We ran DFT-HSE06 on the neutral Cuᵢ defect in FeAs₂O (No. 26) (32-atom cell) and found that its theoretical widest gap near the Fermi level is 0.591 eV, its theoretical gap between filled and empty levels is 0.397 eV, its net spin moment of the cell is 1 μB and its largest spin moment on one atom is 3.521 μB.
When the (100) surface of BaS3 (Aea2) (6.8 Å film) is calculated with DFT-HSE06, the surface energy is 0.2 J/m2.
We ran DFT-HSE06 on Hf2TaNb3N6 (P3m1) and found that its density of states within about 0.4 eV of the Fermi level is 0.180 states/eV per atom.
When Cu₂CoRu (No. 123) is calculated with DFT (LDA) (remark: doubtful: it includes the strain energy of another functional's geometry), the energy of formation is 0.3 eV/atom.
When the Hg_In defect in Pb₂InLiO₆ (No. 146) (1 in 4) is calculated with DFT (LDA) (remark: doubtful: a missing or small moment may come from starting with too little spin, or none), the net spin moment of the cell is 0.000 μB and the largest spin moment on one atom is 0.000 μB.
We ran DFT-PBEsol on a (112̄0)-oriented InNi₂CoSb surface (No. 187) (6.2 Å film) and found that its density of states within about 0.2 eV of the Fermi level is 0.884 states/eV per atom.
When a (100)-oriented Ni₂RhIr surface (No. 119) (3.6 Å film) is calculated with r²SCAN+rVV10, the work function is 5.3 eV.
We ran DFT-HSE06 on a (100)-oriented Ac₂CsF₇ surface (No. 65) (3.9 Å film) and found that its electron affinity is 2.0 eV.
We ran DD-PBE0 on the Pb_Zn defect in zinc-blende ZnO (12.5% Pb) and found that its theoretical widest gap near the Fermi level is 2.220 eV and its theoretical gap between filled and empty levels is 2.220 eV. When undoped ZnO (zinc blende, F-43m) is measured, the band gap is 3.27 eV.
We ran HISS on a (010)-oriented AgH₃NBr surface (No. 11) (8.9 Å film) and found that its electron affinity is 2.1 eV.
We ran DFT-PBEsol on a neutral Ga vacancy (site 1 of 3) in Sr2Zn3Ga4Si (P-4m2) (30-atom cell, from the pure elements) and found that its defect formation energy is 1.3 eV.
When the Bi_Pt defect in PtTiTe₄ (No. 164) (1 in 4) is calculated with r²SCAN+D3(BJ), the lattice constant a is 3.942 Å, the lattice constant c is 12.47 Å, the mean distance from the doped site to its 6 nearest neighbours is 2.971 Å and the change in volume per atom is 5.609 %.